Simulation summary

4H-SiC, Cu incorporated on the Si sublattice, energetically preferred configuration in each charge state by r²SCAN (remark: not checked against measurements) → lowest principal value of the elastic dipole tensor for q = -1, E_F = E_VBM (positive = expansive) 0.9 eV, median eigenvalue of P_ij for q = -1 and E_F = E_v (positive = lattice expansion) 0.9 eV, most positive principal value of the elastic dipole tensor for charge state -1, Fermi level pinned at the VBM (positive for an expansive defect) 13.3 eV
InGaZnO4 (P2/m, #10), N incorporated on the O sublattice, ordered cations, ground-state configuration in each charge state by r²SCAN (remark: not checked against measurements) → lowest principal value of the elastic dipole tensor for q = -1, E_F = E_VBM (positive = expansive) -1.2 eV, median eigenvalue of P_ij for q = -1 and E_F = E_v (positive = lattice expansion) 2.4 eV, most positive principal value of the elastic dipole tensor for charge state -1, Fermi level pinned at the VBM (positive for an expansive defect) 2.7 eV
beta-Ga2O3, pair made of Mg incorporated on the Ga sublattice and a H interstitial defect, energetically preferred configuration in each charge state by HSE (remark: the supercell may bias an open shell's anisotropy; not checked against measurements) → lowest principal value of the elastic dipole tensor for q = +1, E_F = E_VBM (positive = expansive) 2.1 eV, median eigenvalue of P_ij for q = +1 and E_F = E_v (positive = lattice expansion) 6.8 eV, most positive principal value of the elastic dipole tensor for charge state +1, Fermi level pinned at the VBM (positive for an expansive defect) 9.9 eV
monoclinic ZrO2 (P2_1/c, #14), pair made of N incorporated on the O sublattice and an O vacancy defect, in the lowest-energy configuration along its migration path by r²SCAN (remark: a rival form or path lies close; not checked against measurements) → lowest principal value of the elastic dipole tensor for q = +1, E_F = E_VBM (positive = expansive) -2.7 eV, median eigenvalue of P_ij for q = +1 and E_F = E_v (positive = lattice expansion) 2.5 eV, most positive principal value of the elastic dipole tensor for charge state +1, Fermi level pinned at the VBM (positive for an expansive defect) 3.1 eV
wurtzite AlN (P6_3mc, #186), P incorporated on the Al sublattice, energetically preferred configuration in each charge state by DD-r2SCAN (remark: not checked against measurements) → lowest principal value of the elastic dipole tensor for q = +2, E_F = E_VBM (positive = expansive) -13.4 eV, median eigenvalue of P_ij for q = +2 and E_F = E_v (positive = lattice expansion) -13.4 eV, most positive principal value of the elastic dipole tensor for charge state +2, Fermi level pinned at the VBM (positive for an expansive defect) 6.2 eV
CuAu-I ordered InGaAs2 (P-4m2), interstitial Be, an ordered alloy, in the lowest form on its migration path by HSE (remark: a rival form or path lies close; not checked against measurements) → lowest principal value of the elastic dipole tensor for q = +2, E_F = E_VBM (positive = expansive) 1.5 eV, median eigenvalue of P_ij for q = +2 and E_F = E_v (positive = lattice expansion) 5.9 eV, most positive principal value of the elastic dipole tensor for charge state +2, Fermi level pinned at the VBM (positive for an expansive defect) 5.9 eV
Nb (Im-3m, #229), Pt–vacancy pair, in the lowest-energy configuration along its migration path by GGA-PBEsol (remark: this method missed its lab check) → P_min, lowest principal value of the elastic dipole tensor P_ij (P > 0 for expansion) -13.8 eV, intermediate eigenvalue of the elastic dipole tensor (positive for lattice expansion) -13.8 eV, largest eigenvalue of the defect force-dipole tensor (positive when the defect expands the lattice) -11.6 eV
baddeleyite-type HfO2, Ti interstitial defect, in the lowest-energy configuration along its migration path by r²SCAN (remark: a rival form or path lies close; not checked against measurements) → lowest principal value of the elastic dipole tensor for q = +4, E_F = E_VBM (positive = expansive) 4.0 eV, median eigenvalue of P_ij for q = +4 and E_F = E_v (positive = lattice expansion) 17.0 eV, most positive principal value of the elastic dipole tensor for charge state +4, Fermi level pinned at the VBM (positive for an expansive defect) 29.1 eV
rutile SnO2 (P4_2/mnm, #136), Mg incorporated on the Sn sublattice, energetically preferred configuration in each charge state by HSE (remark: the supercell may bias an open shell's anisotropy; not checked against measurements) → P_min (q = 0), lowest principal value of the elastic dipole tensor P_ij (P > 0 for expansion) -2.9 eV, second-largest principal component of the elastic dipole tensor for charge state 0 (positive if the defect expands the lattice) 0.8 eV, P_1 in the 0 charge state (elastic dipole principal values ordered P_1 ≥ P_2 ≥ P_3, positive for dilatation of the crystal) 10.3 eV
α-Al2O3, pair made of S incorporated on the O sublattice and an O vacancy defect, in the lowest-energy configuration along its migration path by GGA-PBEsol (remark: a rival form or path lies close; not checked against measurements) → lowest principal value of the elastic dipole tensor for q = +2, E_F = E_VBM (positive = expansive) 10.3 eV, median eigenvalue of P_ij for q = +2 and E_F = E_v (positive = lattice expansion) 20.3 eV, most positive principal value of the elastic dipole tensor for charge state +2, Fermi level pinned at the VBM (positive for an expansive defect) 38.6 eV
HfZrO4 (Pc), Si on Hf's site next to a vacancy of O, an ordered alloy, in its lowest form at each charge by r²SCAN (remark: not checked against measurements) → P_min (q = 0), lowest principal value of the elastic dipole tensor P_ij (P > 0 for expansion) 3.5 eV, second-largest principal component of the elastic dipole tensor for charge state 0 (positive if the defect expands the lattice) 7.0 eV, P_1 in the 0 charge state (elastic dipole principal values ordered P_1 ≥ P_2 ≥ P_3, positive for dilatation of the crystal) 10.1 eV
zincblende Si0.5Ge0.5, pair made of P incorporated on the Ge sublattice and a Si vacancy defect, atomically ordered alloy, global-minimum geometry for each charge state q by DD-r2SCAN (remark: the spin is unsure; not checked against measurements) → lowest principal value of the elastic dipole tensor for q = -1, E_F = E_VBM (positive = expansive) -13.1 eV, median eigenvalue of P_ij for q = -1 and E_F = E_v (positive = lattice expansion) -13.1 eV, most positive principal value of the elastic dipole tensor for charge state -1, Fermi level pinned at the VBM (positive for an expansive defect) -1.1 eV
MgO (Fm-3m, #225), pair made of N incorporated on the O sublattice and a Mg vacancy defect, energetically preferred configuration in each charge state by r²SCAN (remark: the supercell may bias an open shell's anisotropy; not checked against measurements) → lowest principal value of the elastic dipole tensor for q = +1, E_F = E_VBM (positive = expansive) 2.6 eV, median eigenvalue of P_ij for q = +1 and E_F = E_v (positive = lattice expansion) 9.4 eV, most positive principal value of the elastic dipole tensor for charge state +1, Fermi level pinned at the VBM (positive for an expansive defect) 10.7 eV
beta-Si3N4, C interstitial defect, energetically preferred configuration in each charge state by r²SCAN (remark: not checked against measurements) → lowest principal value of the elastic dipole tensor for q = -2, E_F = E_VBM (positive = expansive) -1.9 eV, median eigenvalue of P_ij for q = -2 and E_F = E_v (positive = lattice expansion) 19.7 eV, most positive principal value of the elastic dipole tensor for charge state -2, Fermi level pinned at the VBM (positive for an expansive defect) 21.1 eV
c-Si, substitutional Ir, energetically preferred configuration in each charge state by r²SCAN (remark: the spin is unsure) → lowest principal value of the elastic dipole tensor for q = -1, E_F = E_VBM (positive = expansive) -7.8 eV, median eigenvalue of P_ij for q = -1 and E_F = E_v (positive = lattice expansion) -6.8 eV, most positive principal value of the elastic dipole tensor for charge state -1, Fermi level pinned at the VBM (positive for an expansive defect) 7.6 eV
wurtzite ZnO (P63mc), N on O's site next to interstitial H, in its lowest form at each charge by DD-r2SCAN (remark: not checked against measurements) → P_min (q = 0), lowest principal value of the elastic dipole tensor P_ij (P > 0 for expansion) -0.2 eV, second-largest principal component of the elastic dipole tensor for charge state 0 (positive if the defect expands the lattice) 4.1 eV, P_1 in the 0 charge state (elastic dipole principal values ordered P_1 ≥ P_2 ≥ P_3, positive for dilatation of the crystal) 4.7 eV